DFT results

## Sc3InYN5 in R3m, no. 160
r²SCAN results
hole mass (harmonic mean over directions): 0.417 m_e

## In5Ga2Sb3As4 in R3m, -2.4% uniaxial strain along [0001]
GGA-PBEsol results
computed band gap: 0.00 eV